Calculated properties

| crystal | space group | system | method | remark | result |
|---|---|---|---|---|---|
| WMo2VSe8 | Pmm2 | neutral H interstitial, 24-atom cell | optB88-vdW | - | DOS near E_F (about ±0.4 eV) 0.277 states/eV per atom |
| Cd₃S₂Te | P3m1 | (112̄0) face, 4.3 Å thick film | HSE06 | - | computed E_gap 2.96 eV |
| Zr₄SnS₈ | R3̄m | - | PBEsol | - | DOS near E_F (about ±0.4 eV) 0.364 states/eV per atom |
| Ti₃PdNi₂ | P4/mmm | - | HSE06 | - | computed E_gap 0.00 eV |
| Pt₂Se₃Te | P3m1 | neutral Pt vacancy (VPt) (site 2 of 4), supercell of 36 atoms | HSE06+D3(BJ) | - | DOS near E_F (about ±0.4 eV) 0.245 states/eV per atom |
| gamma-pentaniobium trisilicide | - | In atom occupying a Si lattice site (InSi), sublattice concentration 1/12 | PBEsol | - | DOS near E_F (about ±0.4 eV) 0.622 states/eV per atom |
| LuCu₂O₄ | I4₁/a | - | MACE-MPA-0 (machine-learned potential) | - | formation energy per atom -1.85 eV per atom |
| Pd2B | Pnnm | C substituting for B, 1 in 8 | PBEsol | - | DOS near E_F (about ±0.4 eV) 0.267 states/eV per atom |
| InGa₂As₂Sb | I4̄m2 | (100) face, 10.5 Å thick film | r²SCAN | - | computed E_gap 0.71 eV |
| alpha-silver gallium oxide | R3̄m | Cr atom occupying a Ga lattice site (CrGa), 25% Cr doping | r²SCAN | doubtful: two programs disagree under PBEsol | maximum atom-resolved spin moment 2.876 μB |
| Ga6P3As2Sb | Pm | neutral Ga vacancy (site 1 of 6), 24-atom cell | LDA | doubtful: the moment doesn't fit the electron count, so bands are partly filled on this k-mesh | computed widest gap in the density of states around E_F 0.509 eV; computed highest occupied to lowest unoccupied eigenvalue gap 0.000 eV |
| CaMgS₂O₈ | P3̄m1 | - | r²SCAN | - | mean atomic volume 12.3 Å³/atom |